DFT results

- disodium tellurite (Na2TeO3) in P21/c, (1 0 0) surface plane, O-terminated, with Na2TeO beneath, from the bulk band edges: HSE06 electron affinity 0.9 eV
- baddeleyite-type hafnia, Sc dopant on a Hf site: PBE0 transition level above valence band (0/-1) 0.94 eV
- diamond cubic Si in Fd-3m, interstitial Cu: r²SCAN with HSE06 band edges unpaired electrons (charge +1) 0.00, unpaired electrons (charge 0) 1
- Bi3In5S12 in C2/m, self-trapped hole: r²SCAN level above valence band 0.50 eV, distortion energy 0.50 eV, hopping barrier 0.00 eV
- CuAu-I ordered In0.5Ga0.5As in P-4m2, Si dopant on a Ga site adjacent to the In vacancy, an ordered alloy: HSE06 (remark: Si_Ga–v_In(-1) can rearrange into a lower defect; Si_Ga–v_In can rearrange into a lower defect) net spin moment (charge -1) 1 μB
- In0.927La0.073P in F-43m, random alloy: HSE06 theoretical band gap 1.4 eV
- layered perovskite lanthanum dititanate in P21, interstitial Ti: HSE06 transition level above valence band (+4/+3) 3.56 eV, transition level below conduction band (+4/+3) 1.01 eV, transition level above valence band (+3/+2) 4.13 eV, transition level below conduction band (+3/+2) 0.43 eV
- intermetallic RhGa3 in P42/mnm, neutral Rh vacancy, Rh-rich: r²SCAN formation energy 1.9 eV
- ZnPt3O6 in Cmmm, N on O's site, site 8p at 0.21 0.37 0: r²SCAN with HSE06 band edges transition level above valence band (0/-1) 0.22 eV, transition level below conduction band (0/-1) 1.01 eV
- wurtzite ZnO in P63mc, vacancy of O next to a vacancy of O: PBE0 (remark: v_O–v_O(+4) may not be converged) binding energy (positive if they attract) (v_O(+2) + v_O(+2) → v_O–v_O(+4)) -1.51 eV
- intermetallic Ba4Sr8Ca in R-3m, (10-113) surface plane, Ba4Sr8Ca-terminated, with Ba4Sr8Ca beneath: r²SCAN tensile surface stress averaged over directions -0.1 N/m
- As4Cu6Hg3S12 in R3, Li dopant on a Hg site, in the growth that favours it most: r²SCAN with HSE06 band edges formation energy with Fermi level at valence band top (charge 0) 0.14 eV, formation energy with Fermi level at valence band top (charge -1) 0.18 eV
- C9H7BrCuN3O2 in P-1, (103) surface, ending in 2 H (out of C3H2) over O (out of O2NH), C2NHBr (out of C3N2HBr), half a plane of C, CN (out of C3N2HBr), ONH (out of O2NH), 3 C (out of C3H2) and CuH, from the bulk band edges: r²SCAN+rVV10 electron affinity 3.7 eV
- HgP2 in R3m, (0001) surface, ending in P over P and Hg and, on the other side, ending in Hg over P: r²SCAN+rVV10 mean surface energy 0.22 J/m², cleavage energy 27.4 meV/Å², mean tensile surface stress averaged over directions 0.0 N/m
- anatase titania in I41/amd, N dopant on an O site adjacent to the H interstitial: r²SCAN (remark: N_O–H_i(+6) may not be converged) transition level above valence band (+6/0) 1.19 eV
- bismuth indium selenide (BiInSe2) in R3m, (01-12) surface plane, terminated by a half layer of In, with Se beneath, from the bulk band edges: HSE06 electron affinity 3.7 eV